Computed values

With r2SCAN+rVV10, we obtain for a surface Pd atom (bonded to 9 Pd, and to Cl of the adsorbate; 0.1 Å above the adsorbate-free surface's top heavy atom; one of 7 alike) beside the adsorbed product of the step MoCl5 → MoCl4* + Cl* on bare (111)-oriented palladium surface (adsorbed at a surface density of 0.95 × 10¹⁴ per cm²) (remark: may be in another magnetic state; the product may have lower forms) a length of the shortest palladium–palladium bond of 2.72 Å, a longest Pd–Pd bond length of 2.87 Å and a length of the Pd-Cl bond to the adsorbed species of 2.56 Å. With ωB97M-V/C-PCM//B3LYP-D4, we obtain for the aqueous cleavage of the Ge-O bond of Ge(SiH3)3-OH (a cluster model of SiGe) by acid hydrolysis with H3O⁺ (3 further explicit waters, etchant at 1 mol/L, associative path) (remark: this method missed its lab check; the change with temperature is unreliable) a log10 k (Eyring, per bond, k in s⁻¹, 80 °C, 1 M etchant) of 6.2 and a log10 k (Eyring, per bond, k in s⁻¹, 160 °C, 1 M etchant) of 5.7. With LAK ΔSCF on r2SCAN geometries, we obtain for a Ga atom (neighbours O at 1.84, 1.85 and 1.88 Å; H at 1.54 Å; nearest metal Zn at 3.11 Å; 1.54 Å from the defect) at interstitial H (charge -1; as H on metal; nearest metals Ga at 1.5 Å, Ga at 2.6 Å, Ga at 2.8 Å, Ga at 3.1 Å and Zn at 3.1 Å) in amorphous Ga-Zn-O with Ga:Zn = 2:1 (remark: not checked against measurements; a learned potential made the glass; usually not the lowest form at this charge; includes a lasting rearrangement of the glass; without the cell's charged background, about 0.2 eV higher per unit of positive charge) a Ga 2p BE shift vs. mean Ga BE of the defect-free film of -0.37 eV. Calculations on a complex of an aluminum dopant on a hafnium site and a tantalum dopant on a hafnium site in ordered Hf0.5Zr0.5O2 [Pc] (polar orthorhombic phase, Hf and Zr in alternate (001) planes, charge -1, spin 1/2, about C1 symmetry, nucleus: Zr with 7 O at 2.02 to 2.31 Å, 3.43 Å from the atom with the most spin) with r2SCAN on HSE06 geometries yield an integrated spin magnetization in the atom's Voronoi volume of 0.018 electrons. Calculations on a Zn atom (bonded to 4 O; 2.76 Å from the defect) at an O vacancy (charge +2; the missing O was bonded to 4 Zn; nearest metals Zn at 2.1 Å, Zn at 2.6 Å, Zn at 2.7 Å, Zn at 2.8 Å and Zn at 3.4 Å) in amorphous Ga-Zn-O with Ga:Zn = 1:5 with r2SCAN (remark: not checked against measurements; a learned potential made the glass; without the cell's charged background, about 0.2 eV higher per unit of positive charge; with the core hole its sign may differ) yield a Zn 1s XPS binding energy shift (initial-state approximation) referenced to the mean of all Zn sites in the defect-free film of 0.39 eV and a ΔEB(Zn 1s, initial state) with respect to the same site in the defect-free cell of 0.69 eV. Calculations on a surface Al atom (bonded to 3 N, and to C and Zn of the adsorbate; 1.7 Å below the adsorbate-free surface's top heavy atom; one of 2 alike) beside intact adsorbed ZnEt2 on F/AlN(0001) at θ = 0.75 F per surface Al (adsorbed at a surface density of 1.00 × 10¹⁴ per cm²) with r2SCAN+rVV10 (remark: the slab has an unscreened polarization field; at best metastable, as a reacted form is lower; a bond of the surface opens) yield a distance from Al to its nearest bonded N neighbour of 1.87 Å, a distance from Al to its farthest bonded N neighbor of 1.91 Å, a length of the Al-C bond to the adsorbed species of 2.20 Å and a length of the Al-Zn bond to the adsorbed species of 2.65 Å. Calculations on MoF6 adsorbed on the silicon-terminated (112) face of tetragonal MoSi2 already covered with 6.5 chlorine atoms per square nanometer (surface cell area 1.24 nm²) with optB88-vdW//rev-vdW-DF2 (remark: the same calculation in rev-vdW-DF2 missed its lab check on clean surfaces; the surface itself rearranges; the layer rearranges into a higher form than its reference, and a lower one may exist; may include a further rebuilding of the surface) yield a surface binding energy of the adsorbate, Eb (negative if bound) of -1.18 eV. Calculations on an In atom (with a share of the trapped electrons; neighbours O at 2.08, 2.15 and 2.16 Å; nearest metal In at 2.83 Å; 4.87 Å from the defect) at interstitial H (charge -1; as a hydroxyl; nearest metals Zn at 2.4 Å, In at 2.7 Å, In at 2.8 Å, In at 2.8 Å and Ga at 3.4 Å) in amorphous 4:2:3 indium-gallium-zinc oxide with HSE06 ΔSCF on r2SCAN geometries (remark: not checked against measurements; a learned potential made the glass; it may ionize in a larger cell; metals trap two of the electrons, and in HSE06 such forms are almost never as stable as charge +1; includes a lasting rearrangement of the glass; without the cell's charged background, about 0.2 eV higher per unit of positive charge) yield an In 3d BE shift vs. mean In BE of the defect-free film of -0.52 eV. With HSE06, we obtain for a complex of a tin dopant on an indium site and the phosphorus vacancy in ZB indium monophosphide (charge +1, spin 1/2, about Cs symmetry, nucleus: In with 4 P at 2.55 to 2.57 Å, 7.22 Å from the atom with the most spin) (remark: this charge is never the stable one; rough, as it's sensitive to the k-mesh; the isotropic part lacks core polarization) a ¹¹⁵In HFC tensor principal value closest to zero of 46.6 MHz, a principal ¹¹⁵In hyperfine coupling constant of intermediate magnitude of 47.4 MHz and a ¹¹⁵In hyperfine A-tensor eigenvalue with the largest absolute value of 54.6 MHz. With r2SCAN+rVV10//rev-vdW-DF2, we obtain for the surface reaction SiH3Cl* ⟶ SiH3* + Cl* over Si-terminated MnP-type RhSi (011) (b < a < c) bearing 12.6 Si per nm² of precoverage (surface cell area 1.58 nm²) (remark: the same calculation in rev-vdW-DF2 missed its lab check on clean surfaces' barriers; the search may have missed a lower arrangement of the layer; it binds differently on the clean surface; the clean surface's value is doubtful) a TS energy shift, covered minus clean surface, gas-referenced of 0.78 eV. With HISS, we obtain for near-interface O vacancy in SiO2/Ge(001) (0.5 Å into the amorphous SiO2 from interface 1, total charge 0, reaction: Si-Ge + H2 → Si-H + H-Ge) (remark: one path at one site in one model; an end point may not be fully relaxed; may include a change elsewhere in the stack; more than one step, with one saddle converged; the path dips below its start; the reactants have a lower arrangement; not checked against measurements) a forward energy barrier of 0.96 eV. Calculations on an As dangling bond (backed by one Al, one Ga and one In) near the interface of Al2O3 on As-terminated In0.5Ga0.5As(001) (1.1 Å into the In0.5Ga0.5As from interface 1, the upper As-terminated (001) face of In0.5Ga0.5As against Al2O3, total charge 0, reaction: As-H + H′2 → As-H′ + HH′) with r2SCAN (remark: one path at one site in one model; an end point may not be fully relaxed; the path dips below its end; not checked against measurements) yield a product-state energy referenced to the isolated neutral passivated defect and gaseous H2 of 0.52 eV.